First-principles data

formula; space group; method; ΔE_mix vs. Pmc21 GaAlAs2 and Pmc21 GaAlP2 [meV/atom]
Ga2Al2As3P; Pm; GFN1-xTB (tight binding); -15.76